DFT results

Task: estimate the r²SCAN+rVV10 result for B-doped wurtzite AlN with B on 4.17% of cation sites ((0001) film, 0% epitaxial strain, one Al₄₆B₂N₄₈ SQS supercell, single-domain state) (remark: not checked against measurements).
Answer: 33 component of the piezoelectric stress tensor e 1.47 C/m2, 31 component of the piezoelectric stress tensor e -0.57 C/m2, 15 component of the piezoelectric stress tensor e -0.27 C/m2 and effective piezoelectric stress coefficient e31,f of a clamped film -0.98 C/m2

Task: estimate the r²SCAN+rVV10 result for wurtzite-type AlN with calcium substituted on 8.33% and zirconium on 8.33% of the cation sites ((0001) film, -3% epitaxial strain, one Al₄₀Ca₄Zr₄N₄₈ SQS supercell, single-domain state) (remark: not checked against measurements).
Answer: 33 component of the piezoelectric stress tensor e 1.06 C/m2, 31 component of the piezoelectric stress tensor e -0.77 C/m2, 15 component of the piezoelectric stress tensor e -0.62 C/m2 and effective piezoelectric stress coefficient e31,f of a clamped film -1.13 C/m2